Crystal & System & Theory & Remark & Mean number of adsorbate–substrate bonds [per molecule] & Average O–Cu bond length (molecule–surface) [Å] \\
\hline
bare Cu(100) & ordered monolayer of the phosphonic acid C6H7O3P (R-PO(OH)2 → RPO3H* + ½ H2, R = phenyl), 5.26 molecules per nm², 2 per cell & rev-vdW-DF2 & a proton has passed between the heads, so the equation gives their average form & 3 & 2.11 \\